Simulation summary

According to ωB97M-V//ωB97X-D3(BJ), Lu⁺ production from gas-phase LuF⁺ by loss of atomic fluorine (remark: not checked against measurements) has an E_diss at 0 K of 5.33 eV.

At the ωB97M-V//ωB97X-D3(BJ) level, the gas-phase dissociation MeSH⁺ → CH2SH + H⁺ (parent molecule: methanethiol) (remark: not checked against measurements) shows an E_diss at 0 K of 8.13 eV.